Simulation summary

Sn-substituted HfO2 with the tetragonal P42/nmc structure and an Sn cation fraction of 6.25%, clamped to the polar phase's (001) plane at 0% biaxial strain, in its own lowest orientation, one quasi-random Hf30Sn2O64 cell; r²SCAN+rVV10 (remark: the tetragonal cell is distorted, and is tetragonal only on average); mean Born effective charge of Sn 4.37 e; mean Born effective charge of Hf 5.23 e; mean Born effective charge of O -2.59 e